Crystal, Symmetry, Case, Functional, Remark, Ionization energy [eV]
Rb2LiAs, Cmcm, "(010) surface, film 8.2 angstroms in thickness", DFT (PBEsol), -, 1.5
UO2F2, R-3m, "ultrathin sheet, 4 layers thick", HISS, -, 11.2
In4Se3S, -, sheet, r2SCAN+rVV10, doubtful, 6.3
CsLiCdO2, P-1, "(010) surface, film 22.5 angstroms in thickness", SCAN+rVV10, -, 3.9
Bi4Sb2Se4Te5, Cm, "ultrathin sheet, 2 layers thick", DFT-LDA, doubtful, 5.2
ordered In0.5Ga0.5P, R-3m, "(11-20) surface, film 8.0 angstroms in thickness", WC, -, 4.9
K2SCl6, C2/m, "(110) surface, film 11.1 angstroms in thickness", HSE06 hybrid DFT, -, 6.8
Bi2OS2, -, ultrathin sheet, HSE06 hybrid DFT, -, 5.9
W2SeTe3, Cm, "sheet, 4 layers", HSEsol, doubtful, 4.2
Hf2TiSe6, -, ultrathin sheet, DFT (PBEsol), -, 5.6
In5PAs3Sb, Imm2, "(100) surface, 8.7 Å film", DFT (PBEsol), -, 4.7
Mn2CoO6, -, "neutral missing O atom (VO) (next to 1 Co and 2 Mn) in a sheet, supercell size: 27 atoms", r2SCAN meta-GGA, not the ground state; doubtful, 7.5